Task: estimate the PBEsol result for CaMgGe (P4/nmm, no. 129).
Answer: highest Gamma-point phonon wavenumber of the calculated cell 303.8 cm^-1

Q: What does EAM (force field) give for CoCu$_{5}$ (P2/m, no. 10)?
A: The highest Gamma-point phonon wavenumber of the calculated cell is 287.0 cm^-1.

Task: estimate the PBEsol result for HgCdSTe (P3m1, no. 156).
Answer: highest Gamma-point phonon wavenumber of the calculated cell 246.5 cm^-1

Q: What does r²SCAN give for NaLiAg$_{2}$HfS$_{4}$ (P$\bar{4}$2m, no. 111)?
A: The highest Gamma-point phonon wavenumber of the calculated cell is 437.3 cm^-1 and the formation energy referenced to the P$\bar{4}$3m phases of NaAg$_{3}$HfS$_{4}$ and NaLi$_{3}$HfS$_{4}$ is -6.674 meV per atom.

Task: estimate the PET-OMat-S (machine-learned potential) result for Sn$_{2}$SiGe$_{5}$ (Cm, no. 8).
Answer: highest Gamma-point phonon wavenumber of the calculated cell 355.2 cm^-1 and formation energy referenced to the Cm phases of SnSi$_{3}$ and SnGe$_{3}$ 2.236 meV per atom

Q: What does SevenNet-l3i5+D3(BJ) (machine-learned potential) give for Bi$_{2}$Se$_{2}$BrCl (Pm, no. 6)?
A: The highest Gamma-point phonon wavenumber of the calculated cell is 177.3 cm^-1.

Q: What does r²SCAN give for YSc$_{5}$WO$_{12}$ (P1, no. 1)?
A: The highest Gamma-point phonon wavenumber of the calculated cell is 833.4 cm^-1 and the formation energy referenced to the R$\bar{3}$ phases of Sc$_{6}$WO$_{12}$ and Y$_{6}$WO$_{12}$ is 7.664 meV per atom.

Q: What does BLYP give for LiCu$_{2}$SbS$_{4}$ (I$\bar{4}$2m, no. 121)?
A: The highest Gamma-point phonon wavenumber of the calculated cell is 361.7 cm^-1 and the formation energy referenced to the I$\bar{4}$2m phases of Cu$_{3}$SbS$_{4}$ and Li$_{3}$SbS$_{4}$ is 2.592 meV per atom.

Task: estimate the HSE06 result for ScGe2SbS5 (Cm).
Answer: highest Gamma-point phonon wavenumber of the calculated cell 323.5 cm^-1

Q: What does PBEsol give for Ca$_{2}$HgGe (I4/mmm, no. 139)?
A: The highest Gamma-point phonon wavenumber of the calculated cell is 211.7 cm^-1.

Q: What does LDA give for SiGe (Pmna, no. 53)?
A: The highest Gamma-point phonon wavenumber of the calculated cell is 498.7 cm^-1.

Q: What does r²SCAN give for barium germanate (P2$_{1}$2$_{1}$2$_{1}$, no. 19)?
A: The highest Gamma-point phonon wavenumber of the calculated cell is 809.4 cm^-1.

Q: What does MACE-MPA-0+D3(BJ) (machine-learned potential) give for CaBi$_{2}$O$_{4}$ (C2/m, no. 12)?
A: The highest Gamma-point phonon wavenumber of the calculated cell is 650.1 cm^-1.

Q: What does PBEsol give for K$_{5}$AuBr$_{4}$ (C2/m, no. 12)?
A: The highest Gamma-point phonon wavenumber of the calculated cell is 131.6 cm^-1.

Task: estimate the rVV10 result for CaGeCl$_{4}$ (C2/m, no. 12).
Answer: highest Gamma-point phonon wavenumber of the calculated cell 272.5 cm^-1

Q: What does r²SCAN give for Zn$_{2}$GeSe$_{4}$ (I$\bar{4}$2m, no. 121)?
A: The highest Gamma-point phonon wavenumber of the calculated cell is 277.1 cm^-1.

Task: estimate the r²SCAN result for SrCaMo$_{2}$O$_{8}$ (I$\bar{4}$, no. 82).
Answer: highest Gamma-point phonon wavenumber of the calculated cell 902.2 cm^-1 and formation energy referenced to the I41/a phases of SrMoO$_{4}$ and CaMoO$_{4}$ 8.058 meV per atom

Task: estimate the r²SCAN result for BeAl$_{2}$TeSe$_{3}$ (P1, no. 1).
Answer: highest Gamma-point phonon wavenumber of the calculated cell 479.4 cm^-1 and formation energy referenced to the I$\bar{4}$ phases of BeAl$_{2}$Te$_{4}$ and BeAl$_{2}$Se$_{4}$ 17.78 meV per atom

Task: estimate the rigid-ion Morse (force field) result for Zr3SnO8 (Cm).
Answer: highest Gamma-point phonon wavenumber of the calculated cell 1003 cm^-1 and formation energy referenced to the C2/m phases of SnO$_{2}$ and ZrO$_{2}$ 1.412 meV per atom

Task: estimate the rVV10 result for nickel gallium sulfide (C2/m, no. 12) (-1.5% uniaxial strain along [010]).
Answer: highest Gamma-point phonon wavenumber of the calculated cell 410.2 cm^-1, largest local magnetic moment (spin contribution) 1.197 μ_B, E(ε) − E(0) 1.516 meV per atom and uniaxial stress σ (positive in tension) -1.631 GPa

Q: What does HSE03 give for Cu$_{2}$AuAsSe$_{4}$ (I$\bar{4}$2m, no. 121)?
A: The highest Gamma-point phonon wavenumber of the calculated cell is 263.6 cm^-1.

Q: What does HSE06+D3(BJ) give for zinc bromide (P4$_{2}$/nmc, no. 137)?
A: The highest Gamma-point phonon wavenumber of the calculated cell is 258.5 cm^-1.

Task: estimate the HSE06 result for Ba$_{2}$SiGeSe$_{6}$ (C2, no. 5).
Answer: highest Gamma-point phonon wavenumber of the calculated cell 469.3 cm^-1

Task: estimate the PBEsol result for ordered K₀.₂₅Rb₀.₇₅F₂ (Immm, no. 71).
Answer: highest Gamma-point phonon wavenumber of the calculated cell 424.9 cm^-1

Q: What does r²SCAN give for RbAlBiH (P3m1, no. 156)?
A: The highest Gamma-point phonon wavenumber of the calculated cell is 1617 cm^-1.

Q: What does MACE-MPA-0 (machine-learned potential) give for Sr$_{4}$PtAu (P$\bar{1}$, no. 2)?
A: The highest Gamma-point phonon wavenumber of the calculated cell is 119.5 cm^-1.

Task: estimate the PET-OMAD-S (machine-learned potential) result for BaSrSc$_{4}$S$_{4}$Se$_{4}$ (C222, no. 21).
Answer: highest Gamma-point phonon wavenumber of the calculated cell 372.5 cm^-1

Q: What does PET-OMat-S (machine-learned potential) give for Cr$_{2}$TiNbHf$_{2}$N$_{6}$ (C2, no. 5)?
A: The highest Gamma-point phonon wavenumber of the calculated cell is 650.5 cm^-1.

Task: estimate the PET-OMAD-S (machine-learned potential) result for Sr$_{2}$ZnCd$_{3}$Ge$_{2}$Si$_{2}$ (C2, no. 5).
Answer: highest Gamma-point phonon wavenumber of the calculated cell 334.8 cm^-1

Q: What does PBEsol give for Ga$_{2}$SeS$_{3}$ (P1, no. 1)?
A: The highest Gamma-point phonon wavenumber of the calculated cell is 378.0 cm^-1 and the formation energy referenced to the P1 phases of GaSe$_{2}$ and GaS$_{2}$ is -18.67 meV per atom.

Task: estimate the PET-OMat-S (machine-learned potential) result for Ti$_{4}$Zr$_{4}$Bi$_{3}$Sb (Amm2, no. 38).
Answer: highest Gamma-point phonon wavenumber of the calculated cell 228.4 cm^-1

Q: What does HSE06 give for In$_{2}$SiGeO$_{7}$ (P2$_{1}$, no. 4)?
A: The highest Gamma-point phonon wavenumber of the calculated cell is 1149 cm^-1.